According to r²SCAN+rVV10, Si0.5Ge0.5(100)-(2×1), with one H on each dimer atom (remark: one random arrangement of the alloy; a thin slab's edges, which may be those of its other face) has an E_VBM vs. vacuum level of -5.02 eV and an E_C relative to E_vac of -3.58 eV.